Calculated properties

| Formula | Space group | Method | Absorption cross section per unit volume of a small sphere in water from 400 to 700 nm [μm²/μm³] | Absorption cross section per unit volume of a small sphere in water from 700 to 1350 nm [μm²/μm³] |
|---|---|---|---|---|
| tetragonal Ca2Ni3AgAs4 | P-4m2 | r2SCAN | 24 | 6.2 |
| orthorhombic FePd4Ag | Pmmm | r2SCAN | 16 | 3.8 |